First-principles data

* KRbSrCd2S4 (space group Cm): SG4 mixing energy relative to Rb2SrCd2S4 and K2SrCd2S4 in the C2/m structure 0.739 meV atom⁻¹